First-principles data

Formula & Symmetry & Case & Functional & Remark & Isotropic component of the phosphorus-31 hyperfine tensor [MHz] & ³¹P dipolar HFC A$_{dip}$ (A∥ = A$_{iso}$ + 2A_dip) [MHz] \\
\hline
zinc-blende InP & F-43m & vacancy of P, charge +2, spin 1/2, about C3v symmetry, nucleus: P with 4 In at 2.51 to 2.59 Å, 5.05 Å from the atom with the most spin, mean of 3 alike & PBEsol on HSE06 geometries & this charge is never the stable one; the isotropic part lacks core polarization; in a test radical the isotropic part was over 25% off the all-electron value & 2.11 & 5.38 \\
zinc blende gallium phosphide & #216 & phosphorus vacancy (V$_{P}$), charge +2, spin 1/2, about C3v symmetry, nucleus: P with 4 Ga at 2.35 to 2.36 Å, 5.77 Å from the atom with the most spin, mean of 3 alike & DD-PBE0 on HSE06 geometries & this charge is never the stable one; the isotropic part lacks core polarization & 7.74 & 2.83 \\
4H-silicon carbide & - & phosphorus–carbon defect pair (P$_{Si}$–C$_{i}$), 4H polytype, charge 0, spin 1/2, on the hexagonal site of Si, about Cs symmetry, nucleus: P with 4 C at 1.67 to 1.82 Å, part of the defect, 1.67 Å from the atom with the most spin & PBEsol on HSE06 geometries & the isotropic part lacks core polarization; in a test radical the isotropic part was over 25% off the all-electron value & -38.4 & -3.55 \\